DFT results

With r²SCAN+rVV10, for the best-conducting or the mean polarisation, we obtain for NbW3Te6Se2 (Pmm2) a lowest plasmon excitation energy (polarization-averaged or polarized along the best-conducting direction) of 19.97 eV.

With r²SCAN, for the best-conducting or the mean polarisation, we obtain for cubic Na3Hg (Fm-3m) a lowest plasmon excitation energy (polarization-averaged or polarized along the best-conducting direction) of 4.84 eV.

With r²SCAN, for the best-conducting or the mean polarisation, we obtain for hexagonal ScPt2Al (P6_3/mmc) (remark: above a zero of ε1 at 2.22 eV that is too damped to count) a lowest plasmon excitation energy (polarization-averaged or polarized along the best-conducting direction) of 12.83 eV.

With PBEsol, for the best-conducting or the mean polarisation, we obtain for monoclinic NaCa3Cu2O6 (Cm) (wavelength: 800, thickness: 10) a lowest plasmon excitation energy (polarization-averaged or polarized along the best-conducting direction) of 2.70 eV.

With r²SCAN, for the best-conducting or the mean polarisation, we obtain for Ca2Ru2Si (Immm) (remark: above a zero of ε1 at 1.29 eV that is too damped to count) a lowest plasmon excitation energy (polarization-averaged or polarized along the best-conducting direction) of 11.87 eV.

Calculations on tetragonal PbAc2Th2O6 (I4/mmm) (wavelength: 633, thickness: 200) with PBEsol, for the best-conducting or the mean polarisation yield a lowest plasmon excitation energy (polarization-averaged or polarized along the best-conducting direction) of 1.52 eV.

With r²SCAN, for the best-conducting or the mean polarisation, we obtain for hexagonal ZnC2 (P-6m2) (wavelength: 633, thickness: 10) a lowest plasmon excitation energy (polarization-averaged or polarized along the best-conducting direction) of 8.21 eV.

With PBE, for the best-conducting or the mean polarisation, we obtain for orthorhombic BaPtGa (Pnma) (wavelength: 633, thickness: 10) a lowest plasmon excitation energy (polarization-averaged or polarized along the best-conducting direction) of 10.74 eV.

Calculations on CaAg2Al3 (P6/mmm) with r²SCAN, for the best-conducting or the mean polarisation (remark: above a zero of ε1 at 1.07 eV that is too damped to count) yield a lowest plasmon excitation energy (polarization-averaged or polarized along the best-conducting direction) of 12.15 eV.

Calculations on rock-salt HfN (Fm-3m) with r²SCAN, for the best-conducting or the mean polarisation yield a lowest plasmon excitation energy (polarization-averaged or polarized along the best-conducting direction) of 3.57 eV.

With r²SCAN, for the best-conducting or the mean polarisation, we obtain for monoclinic Ba3N4 (C2) (wavelength: 633, thickness: 10) a lowest plasmon excitation energy (polarization-averaged or polarized along the best-conducting direction) of 3.18 eV.

Calculations on rhombohedral Zr2PTe2 (R-3m) with r²SCAN+rVV10, for the best-conducting or the mean polarisation (remark: above a zero of ε1 at 1.35 eV that is too damped to count) yield a lowest plasmon excitation energy (polarization-averaged or polarized along the best-conducting direction) of 18.03 eV.